Computed values

A Fe_Hf center in monoclinic HfO2 in P2_1/c (charge -1, spin 5/2, about C1 symmetry, nucleus: O with 3 Hf at 2.11 to 2.19 Å and 1 Fe at 2.30 Å, 2.3 Å from the atom with the most spin) was studied in hybrid DFT (HSE06), where its principal ¹⁷O hyperfine value (smallest in size) equals -4.79 MHz, its principal ¹⁷O hyperfine value (middle in size) equals -4.90 MHz, its principal ¹⁷O hyperfine value (largest in size) equals -10.5 MHz and its core-polarization part of the isotropic ¹⁷O hyperfine coupling equals 1.15 MHz. Within hybrid DFT (HSE06), a F_O-H_i pair in alpha-Al2O3 (charge +1, spin 1/2, about C1 symmetry, nucleus: O with 4 Al at 1.86 to 1.99 Å and 1 H at 1.99 Å, 1.99 Å from the atom with the most spin) (remark: this charge is never the stable one) is found to have a principal ¹⁷O hyperfine value (smallest in size) of -39.8 MHz, a principal ¹⁷O hyperfine value (middle in size) of -39.8 MHz, a principal ¹⁷O hyperfine value (largest in size) of -78.0 MHz and a core-polarization part of the isotropic ¹⁷O hyperfine coupling of 9.63 MHz. Interstitial Si in α-quartz SiO2 in P3221 (charge +1, spin 1/2, about C1 symmetry, nucleus: O with 2 Si at 1.59 to 1.60 Å, part of the defect, 3.18 Å from the atom with the most spin) was studied in hybrid DFT (HSE06) (remark: the state is in doubt), where its principal ¹⁷O hyperfine value (smallest in size) equals -3.60 MHz, its principal ¹⁷O hyperfine value (middle in size) equals -4.30 MHz, its principal ¹⁷O hyperfine value (largest in size) equals -11.9 MHz and its core-polarization part of the isotropic ¹⁷O hyperfine coupling equals 1.60 MHz. A Si_Hf center in HfZrO4 in Pc (polar orthorhombic phase, Hf and Zr in alternate (001) planes, charge -1, spin 1/2, about C1 symmetry, nucleus: O with 2 Zr at 2.08 to 2.13 Å and 1 Hf at 2.15 Å, 2.64 Å from the atom with the most spin) was studied in hybrid DFT (HSE06), where its principal ¹⁷O hyperfine value (smallest in size) equals -40.3 MHz, its principal ¹⁷O hyperfine value (middle in size) equals -40.4 MHz, its principal ¹⁷O hyperfine value (largest in size) equals -53.1 MHz and its core-polarization part of the isotropic ¹⁷O hyperfine coupling equals 2.61 MHz.